Simulation summary

## atomic N adsorbed on a free sheet of graphene, surface concentration 0.77E14 cm-2
r2SCAN+rVV10 results
shortest bond from adsorbate N to surface C: 1.46 Å